First-principles data

r2SCAN gives a Ga atom (bonded to 4 O; 3.46 Å from the defect) at interstitial H (charge -1; as H on metal; nearest metals Ga at 1.6 Å, Zn at 2.9 Å, Zn at 3.1 Å, Ga at 3.2 Å and Zn at 3.4 Å) in non-crystalline Ga-Zn oxide of metal composition Ga:Zn = 1:2 (remark: such values missed their lab check; a learned potential made the glass; usually not the lowest form at this charge) a ⁷¹Ga quadrupole coupling constant (C_Q) of 13.8 MHz and an EFG asymmetry parameter η of 0.86.

LAK on r²SCAN geometries predicts that a Ga atom (bonded to 4 O; to 5 O without the defect; 2.50 Å from the defect) at an O vacancy holding two H (charge +2; as one H on metal and a hydroxyl; the missing O was bonded to 2 In, 1 Ga and 1 Zn; nearest metals Zn at 2.0 Å, In at 2.2 Å, In at 2.3 Å, Ga at 2.5 Å and In at 3.4 Å) in amorphous In-Ga-Zn oxide (In:Ga:Zn = 1:2:1) (remark: such values missed their lab check; a learned potential made the glass) has a ⁷¹Ga quadrupole coupling constant (C_Q) of 13.5 MHz.

HSE06 on r²SCAN geometries gives a Ga atom (bonded to 4 O; to 5 O without the defect; 2.31 Å from the defect) at an O vacancy (charge +2; the missing O was bonded to 3 Ga and 1 Zn; nearest metals Ga at 2.1 Å, Ga at 2.3 Å, Ga at 2.3 Å, Zn at 2.4 Å and Ga at 3.0 Å) in amorphous multicomponent oxide with In, Ga and Zn cations in a mole ratio of 1:3:2 (remark: such values missed their lab check; a learned potential made the glass) a ⁷¹Ga quadrupole coupling constant (C_Q) of 15.0 MHz.

LAK on r²SCAN geometries gives a Ga atom (bonded to 4 O and 1 H; to 4 O without the defect; 1.79 Å from the defect) at an O vacancy holding one H (charge -1; as H on metal; the missing O was bonded to 3 Ga; nearest metals Ga at 1.8 Å, Ga at 1.8 Å, Ga at 2.5 Å, Ga at 3.4 Å and Ga at 3.7 Å) in amorphous Ga-Zn oxide (Ga:Zn = 5:1) (remark: such values missed their lab check; a learned potential made the glass; metals trap two of the electrons) a ⁷¹Ga quadrupole coupling constant (C_Q) of 18.2 MHz.

HSE06 on r²SCAN geometries gives a Ga atom (bonded to 5 O; 3.74 Å from the defect) at an O vacancy (charge +2; the missing O was bonded to 1 In and 2 Ga; nearest metals Ga at 1.7 Å, Ga at 2.3 Å, In at 2.5 Å, Ga at 3.0 Å and Ga at 3.2 Å) in amorphous In-Ga oxide (In:Ga = 1:5) (remark: such values missed their lab check; a learned potential made the glass) a ⁷¹Ga quadrupole coupling constant (C_Q) of 16.3 MHz.

HSE06 on r²SCAN geometries predicts that a Ga atom (bonded to 4 O; 2.60 Å from the defect) at interstitial H (charge -1; as H on metal; nearest metals Ga at 1.5 Å, Ga at 2.6 Å, Ga at 3.4 Å, Ga at 3.4 Å and Ga at 3.5 Å) in amorphous form of Ga₂O₃ (remark: such values missed their lab check; a learned potential made the glass; usually not the lowest form at this charge) has a ⁷¹Ga quadrupole coupling constant (C_Q) of -20.4 MHz.

LAK on r²SCAN geometries gives a Ga atom (bonded to 4 O at 1.84 to 1.89 Å) in amorphous In-Ga-Zn oxide (In:Ga:Zn = 1:3:6) (defect-free, quenched sample 5) (remark: such values missed their lab check; a learned potential made the glass) a ⁷¹Ga quadrupole coupling constant (C_Q) of 20.9 MHz.

LAK on r²SCAN geometries gives a Ga atom (bonded to 4 O; 3.67 Å from the defect) at an O vacancy holding two H (charge +2; as one H on metal and a hydroxyl; the missing O was bonded to 2 Ga and 1 Zn; nearest metals Ga at 1.8 Å, Ga at 1.9 Å, Zn at 3.2 Å, Ga at 3.4 Å and Ga at 3.5 Å) in non-crystalline Ga-Zn oxide of metal composition Ga:Zn = 2:1 (remark: such values missed their lab check; a learned potential made the glass) a ⁷¹Ga quadrupole coupling constant (C_Q) of -15.9 MHz.

r2SCAN predicts that a Ga atom (bonded to 4 O; 3.73 Å from the defect) at an O vacancy (charge +2; the missing O was bonded to 2 In and 1 Ga; nearest metals In at 2.0 Å, Ga at 2.1 Å, In at 2.7 Å, Zn at 3.1 Å and Ga at 3.1 Å) in amorphous multicomponent oxide with In, Ga and Zn cations in a mole ratio of 4:1:1 (remark: such values missed their lab check; a learned potential made the glass) has a ⁷¹Ga quadrupole coupling constant (C_Q) of -16.6 MHz and an EFG asymmetry parameter η of 0.34.

HSE06 on r²SCAN geometries predicts that a Ga atom (bonded to 4 O; 3.26 Å from the defect) at an O vacancy holding one H (charge +1; as H on metal; the missing O was bonded to 4 In; nearest metals In at 2.0 Å, In at 2.2 Å, In at 2.2 Å, In at 2.3 Å and Ga at 3.3 Å) in amorphous In-Ga-Zn oxide (In:Ga:Zn = 3:2:1) (remark: such values missed their lab check; a learned potential made the glass) has a ⁷¹Ga quadrupole coupling constant (C_Q) of -19.4 MHz.

LAK on r²SCAN geometries predicts that a Ga atom (bonded to 5 O at 1.82 to 2.12 Å) in amorphous In-Ga oxide (In:Ga = 1:2) (defect-free, quenched sample 4) (remark: such values missed their lab check; a learned potential made the glass) has a ⁷¹Ga quadrupole coupling constant (C_Q) of 15.3 MHz.

LAK on r²SCAN geometries gives a Ga atom (bonded to 4 O; 3.84 Å from the defect) at an O vacancy holding one H (charge +1; as H on metal; the missing O was bonded to 1 In, 2 Ga and 1 Zn; nearest metals Ga at 1.8 Å, Zn at 2.1 Å, Ga at 2.3 Å, In at 2.4 Å and Ga at 3.5 Å) in amorphous In-Ga-Zn oxide (In:Ga:Zn = 1:4:1) (remark: such values missed their lab check; a learned potential made the glass; the sign means little, as η is near 1) a ⁷¹Ga quadrupole coupling constant (C_Q) of 19.0 MHz.